compound, symmetry, functional, V/N [Å³/atom]
AgAlIn2, Amm2, r²SCAN, 21.9
NbP, R3m, HSE, 15.8